DFT results

Q: What does r²SCAN give for CsCu4S3 (P4/mmm)?
A: The volume per atom is 18.9 Å^3/atom.

Q: What does LDA give for Ba2AuO3 (Immm, #71)?
A: The volume per atom is 17.5 Å^3/atom.

Task: estimate the GAM result for In4Sb3Se (I-42m, #121).
Answer: volume per atom 38.6 Å^3/atom

Q: What does PET-MAD-S 1.6 (machine-learned potential) give for Ta3Mo3Pt2 (R32)?
A: The volume per atom is 16.3 Å^3/atom.